At the PET-OMat-S (machine-learned potential) level, MgZn3S4 (P-43m) shows a formation energy of -0.96 eV/atom.

At the PBE+D3(BJ) level, Mg2SiGeO6 (Cm) (remark: doubtful: it includes the strain energy of another functional's geometry) shows a formation energy of -2.52 eV/atom.

At the GGA-PBE level, GaAlAs2 (P3m1) shows a formation energy of -0.41 eV/atom.

At the GGA-PBE level, Sc2TaNbO8 (P2) (remark: doubtful: it includes the strain energy of another functional's geometry) shows a formation energy of -3.13 eV/atom.

At the r²SCAN level, a 2D slab of Ga6Te5Se (remark: doubtful: it includes the strain energy of another functional's geometry) shows a formation energy of -0.47 eV/atom.

At the LDA level, CoCu (C2/m) (remark: doubtful: it includes the strain energy of another functional's geometry) shows a formation energy of 0.14 eV/atom.

At the LDA level, PtCu2 (I4/mmm) (remark: doubtful: it includes the strain energy of another functional's geometry) shows a formation energy of -0.10 eV/atom.

At the rev-vdW-DF2 level, GeBi2Se2Te2 (R3m) shows a formation energy of -0.22 eV/atom.

According to GGA-PBEsol, MgHgZn3S5 (R3m) has a formation energy of -0.79 eV/atom.

At the GGA-PBEsol level, In2GaAl2Sb5 (Cm) shows a formation energy of -0.09 eV/atom.

According to PET-MAD-S 1.6 (machine-learned potential), Cu2Al3 (I4/mmm) has a formation energy of -0.14 eV/atom.

At the LDA level, YTaBr8 (P2) (remark: doubtful: it includes the strain energy of another functional's geometry) shows a formation energy of -1.57 eV/atom.

In experiments on Al2O3 (phase not stated), the formation enthalpy is -1676 kJ/mol, or -3.474 eV/atom (298.15 K). According to r²SCAN, Al2O3 (R3m) has a formation energy of -3.20 eV/atom.

At the BLYP level, HfWCo (Fmmm) (remark: doubtful: it includes the strain energy of another functional's geometry) shows a formation energy of -0.10 eV/atom.

When SiP (Cmc21) is measured, the formation enthalpy is -15 kcal/mol, or -0.325 eV/atom. According to LAK, orthorhombic SiP (remark: doubtful: it includes the strain energy of another functional's geometry) has a formation energy of -0.16 eV/atom.

At the PBE+D3(BJ) level, MgPbO2 (P4mm) shows a formation energy of -1.69 eV/atom.

At the PET-OMat-S (machine-learned potential) level, WSSe (P-3m1) (remark: doubtful: it includes the strain energy of another functional's geometry) shows a formation energy of -0.65 eV/atom.

According to r²SCAN, CoCu3 (Fm-3m) (remark: doubtful: it includes the strain energy of another functional's geometry) has a formation energy of 0.16 eV/atom.

According to GGA-PBE, ScInGa2O6 (R3) has a formation energy of -2.16 eV/atom.

At the GGA-PBE level, Pd2Au3CuSbSi3 (Pm) (remark: doubtful: it includes the strain energy of another functional's geometry) shows a formation energy of -0.03 eV/atom.

According to r²SCAN, MoP (P-6m2) (remark: doubtful: it includes the strain energy of another functional's geometry) has a formation energy of -0.71 eV/atom.

At the GGA-PBE level, Ga8P5N3 (I4/mmm) shows a formation energy of 0.27 eV/atom.

At the optB86b-vdW level, a sheet of ZrSnS2Se2 (Pm) (1 layer) (remark: doubtful: it includes the strain energy of another functional's geometry) shows a formation energy of -0.85 eV/atom.

According to GGA-PBEsol, CoPt2NiSi2 (R3m) has a formation energy of -0.54 eV/atom.

At the MACE-MPA-0 (machine-learned potential) level, PbLa2O4 (Cmcm) shows a formation energy of -2.80 eV/atom.

At the GGA-PBEsol level, Y2BiSbO7 (Imma) (remark: doubtful: it includes the strain energy of another functional's geometry) shows a formation energy of -2.45 eV/atom.

According to GGA-PBEsol, K4ZnP2 (R-3m) has a formation energy of -0.41 eV/atom.

At the MACE-MPA-0+D3(BJ) (machine-learned potential) level, a 2D slab of ZrTiSn2S8 (P2) (1 layer) shows a formation energy of -0.87 eV/atom.

At the MACE-MPA-0 (machine-learned potential) level, Ge2Sb2SeS4 (Cm) shows a formation energy of -0.20 eV/atom.

According to PET-OMat-S (machine-learned potential), Nb4W8TaMo (Amm2) has a formation energy of -0.05 eV/atom.

At the rev-vdW-DF2 level, HfZrSn2S8 (Pm) shows a formation energy of -1.09 eV/atom.

At the SevenNet-0+D3(BJ) (machine-learned potential) level, TiGeO4 (Cmmm) shows a formation energy of -2.43 eV/atom.